Calculated properties

trigonal CsNaCeCl6 (P-31c, trigonal)
functional: r2SCAN+rVV10
avg. Bader charge (Cs): 0.90 e
avg. Bader charge (Na): 0.88 e
avg. Bader charge (Ce): 2.22 e
avg. Bader charge (Cl): -0.67 e

trigonal RbAgGa2Cl8 (P-3, trigonal)
functional: r2SCAN+rVV10
avg. Bader charge (Rb): 0.89 e
avg. Bader charge (Ag): 0.65 e
avg. Bader charge (Ga): 1.64 e
avg. Bader charge (Cl): -0.60 e

orthorhombic TbCr6Ge6 (Amm2, orthorhombic)
functional: r²SCAN
avg. Bader charge (Tb): 1.51 e
avg. Bader charge (Cr): 0.51 e
avg. Bader charge (Ge): -0.76 e

monoclinic ErCl3 (C2/m, monoclinic)
functional: r2SCAN+rVV10
avg. Bader charge (Er): 2.12 e
avg. Bader charge (Cl): -0.71 e

rhombohedral Y2MgCu16 (R3m, rhombohedral)
functional: r²SCAN
avg. Bader charge (Y): 1.76 e
avg. Bader charge (Mg): 1.56 e
avg. Bader charge (Cu): -0.32 e

NiCr2S4 (C2/m)
functional: r²SCAN
avg. Bader charge (Ni): 0.86 e
avg. Bader charge (Cr): 1.38 e
avg. Bader charge (S): -0.91 e

orthorhombic Y2GaAl3 (Pmm2, orthorhombic)
functional: r²SCAN
avg. Bader charge (Y): 1.47 e
avg. Bader charge (Ga): -1.89 e
avg. Bader charge (Al): -0.35 e

rhombohedral Fr2AuBr (R-3m, rhombohedral)
functional: r2SCAN+rVV10
avg. Bader charge (Fr): 0.81 e
avg. Bader charge (Au): -0.79 e
avg. Bader charge (Br): -0.84 e

C13H11ClO3S (P-1)
functional: r2SCAN+rVV10
avg. Bader charge (C): 0.02 e
avg. Bader charge (H): 0.07 e
avg. Bader charge (O): -1.33 e
avg. Bader charge (S): 3.20 e
avg. Bader charge (Cl): -0.23 e

tetragonal Ni15PdAl4 (P4/mmm, tetragonal)
functional: r²SCAN
avg. Bader charge (Ni): -0.52 e
avg. Bader charge (Pd): -0.37 e
avg. Bader charge (Al): 2.04 e

BiMn4Se8 (R-3m)
functional: r2SCAN+rVV10
avg. Bader charge (Bi): 1.18 e
avg. Bader charge (Mn): 1.18 e
avg. Bader charge (Se): -0.74 e

cubic Ca12Zn6Al (Im-3, cubic)
functional: r²SCAN
avg. Bader charge (Ca): 1.22 e
avg. Bader charge (Zn): -1.89 e
avg. Bader charge (Al): -3.23 e

rhombohedral RhHf3S6 (R-3, rhombohedral)
functional: r²SCAN
avg. Bader charge (Rh): 0.41 e
avg. Bader charge (Hf): 2.10 e
avg. Bader charge (S): -1.12 e

olivine-type CaYbInS4
functional: r2SCAN+rVV10
avg. Bader charge (Ca): 1.55 e
avg. Bader charge (Yb): 1.89 e
avg. Bader charge (In): 1.33 e
avg. Bader charge (S): -1.19 e

SrMn2O6 (P-31m)
functional: r2SCAN+U
avg. Bader charge (Sr): 1.71 e
avg. Bader charge (Mn): 2.06 e
avg. Bader charge (O): -0.97 e

rhombohedral BaCa2Cu2Ge2 (R-3m, rhombohedral)
functional: r²SCAN
avg. Bader charge (Ba): 1.28 e
avg. Bader charge (Ca): 1.29 e
avg. Bader charge (Cu): -0.47 e
avg. Bader charge (Ge): -1.46 e

rhombohedral Y3Pt8Cu (R3m, rhombohedral)
functional: r²SCAN
avg. Bader charge (Y): 1.83 e
avg. Bader charge (Pt): -0.70 e
avg. Bader charge (Cu): 0.12 e

monoclinic Cs2KYBr6 (P21/c, monoclinic)
functional: r2SCAN+rVV10
avg. Bader charge (Cs): 0.86 e
avg. Bader charge (K): 0.83 e
avg. Bader charge (Y): 2.10 e
avg. Bader charge (Br): -0.78 e

GeSbP (Pm)
functional: r2SCAN+rVV10
avg. Bader charge (Ge): 0.49 e
avg. Bader charge (Sb): 0.10 e
avg. Bader charge (P): -0.59 e

V3RhAu (I4mm)
functional: r²SCAN
avg. Bader charge (V): 0.51 e
avg. Bader charge (Rh): -0.77 e
avg. Bader charge (Au): -0.76 e

monoclinic MgCu2Ga4 (C2/m, monoclinic)
functional: r²SCAN
avg. Bader charge (Mg): 1.58 e
avg. Bader charge (Cu): -0.17 e
avg. Bader charge (Ga): -0.31 e

hexagonal LaPdPb (P-62m, hexagonal)
functional: r²SCAN
avg. Bader charge (La): 1.45 e
avg. Bader charge (Pd): -1.04 e
avg. Bader charge (Pb): -0.42 e

cubic Y4CoGa12 (Im-3m, cubic)
functional: r²SCAN
avg. Bader charge (Y): 1.53 e
avg. Bader charge (Co): -0.47 e
avg. Bader charge (Ga): -0.47 e

cubic Cs2RbPuF6 (Fm-3m, cubic)
functional: r2SCAN+U
avg. Bader charge (Cs): 0.93 e
avg. Bader charge (Rb): 0.90 e
avg. Bader charge (Pu): 2.26 e
avg. Bader charge (F): -0.83 e